{"formula": "cesium barium uranium oxide Cs4BaU3O12", "sg": "I-4m2, no. 119", "xc": "r2SCAN meta-GGA", "ρ [g/cc]": 6.36, "energy relative to competing phases [meV atom⁻¹]": 48, "E_coh [eV atom⁻¹]": 5.73}
{"formula": "BeSiO2(SO4)", "sg": "P212121, no. 19", "xc": "r2SCAN meta-GGA", "cell volume per atom [Å³/atom]": 12.7}
{"formula": "(H3O)Cs2(HSO4)(SO4)·H2O", "sg": "P1", "xc": "r2SCAN meta-GGA", "heat of formation [eV atom⁻¹]": -1.47}
{"formula": "alpha-As2Te3", "sg": "C2/m", "xc": "r2SCAN+rVV10", "ρ [g/cc]": 6.04, "energy relative to competing phases [meV atom⁻¹]": -7, "E_coh [eV atom⁻¹]": 2.73, "lab value": "density = 6.25 g/cm³ (monoclinic), cohesive energy = 2.64 eV per atom (heats of formation)"}
{"formula": "MoAl5", "sg": "P6322", "xc": "DFT (PBE)", "heat of formation [eV atom⁻¹]": -0.24}
{"formula": "lithium calcium beryllium fluoride Li2CaBeF6", "sg": "F222, no. 22", "xc": "r2SCAN0", "net magnetization [μB per atom]": 0.00}
{"formula": "nickel technetium fluoride NiTcF6", "sg": "R-3, no. 148", "xc": "r2SCAN+U", "FM stabilisation energy with both spin configurations on a common structure [meV per magnetic atom]": -27.4, "Δ(E_↑↓ − E_↑↑) per 1% increase in cell volume [meV per magnetic atom]": 1.68, "relative volume excess of the ferromagnetic state over the antiparallel spin state [%]": 1.65, "ratio of local moment magnitudes in the ferromagnetic state to those in the antiferromagnetic state": 1.02, "absolute change in the FM–AFM energy difference for a 1% volume increase [meV per magnetic atom]": 1.68, "magnitude of the critical volume strain for the energy crossover of the two magnetic orderings [%]": 15.1}
{"formula": "intermetallic Gd2Mg3Au5", "sg": "R-3m, no. 166", "xc": "DFT (PBE)", "calculated Eg [eV]": 0.00}
{"formula": "copper sulfide Cu2S3", "sg": "P-1, no. 2", "xc": "DFT (PBE)", "heat of formation [eV atom⁻¹]": -0.13}
{"formula": "copper gold oxide CuAuO2", "sg": "P63/mmc, no. 194", "xc": "r2SCAN meta-GGA", "cell volume per atom [Å³/atom]": 11.7}
{"formula": "RbY2SbO5", "sg": "Fmmm, no. 69", "xc": "r2SCAN meta-GGA", "net magnetization [μB per atom]": 0.00}
{"formula": "lithium magnesium orthosilicate (Li2MgSiO4)", "sg": "I-4, no. 82", "xc": "DFT (PBEsol)", "net magnetization [μB per atom]": 0.00}
{"formula": "beryllium boride Be9B40", "sg": "P1, no. 1", "xc": "r2SCAN meta-GGA", "heat of formation [eV atom⁻¹]": -0.06}
{"formula": "intermetallic GdRhBe", "sg": "Pnma, no. 62", "xc": "DFT (PBE)", "cell volume per atom [Å³/atom]": 17.2}
{"formula": "CuAu7", "sg": "C2/m", "xc": "r2SCAN meta-GGA", "ρ [g/cc]": 17.55, "energy relative to competing phases [meV atom⁻¹]": 33, "N(EF) [per eV per atom]": 0.28}
{"formula": "Li3EuBi2", "sg": "P-3m1", "xc": "r2SCAN meta-GGA", "cell volume per atom [Å³/atom]": 24.2}
{"formula": "La3NF6", "sg": "Imm2, no. 44", "xc": "derived from G₀W₀@HSE06", "ΔEg (G₀W₀ − HSE06) [eV]": 1.08}
{"formula": "ScCuSn", "sg": "F-43m", "xc": "DFT (PBE)", "ρ [g/cc]": 6.21, "energy relative to competing phases [meV atom⁻¹]": -109, "E_coh [eV atom⁻¹]": 4.15, "N(EF) [per eV per atom]": 0.18}
{"formula": "strontium actinium oxide SrAc2O4", "sg": "R3m, no. 160", "xc": "r2SCAN meta-GGA", "net magnetization [μB per atom]": 0.00}
{"formula": "chalcopyrite copper gallium telluride", "sg": "I-42d, no. 122", "case": "(102)-oriented surface", "xc": "r2SCAN meta-GGA", "surface energy σ [J/m^2]": 0.40}
{"formula": "cesium gold telluride CsAuTe", "sg": "P63/mmc, no. 194", "xc": "r2SCAN+rVV10", "ρ [g/cc]": 7.09, "energy relative to competing phases [meV atom⁻¹]": 25, "E_coh [eV atom⁻¹]": 3.13, "N(EF) [per eV per atom]": 0.02}
{"formula": "AuBS2", "sg": "Ibam, no. 72", "xc": "HSEsol", "cell volume per atom [Å³/atom]": 18.2}
{"formula": "hafnium oxysulfide (HfOS)", "sg": "R3m, no. 160", "xc": "DFT (PBE)", "heat of formation [eV atom⁻¹]": -2.35}
{"formula": "magnesium vanadium oxide MgV2O4", "sg": "I41/amd, no. 141", "xc": "r2SCAN meta-GGA", "ρ [g/cc]": 4.31, "energy relative to competing phases [meV atom⁻¹]": 6, "lab value": "MgV2O4 (spinel, Fd-3m): density = 4.246 g/cm³ (X-ray density)"}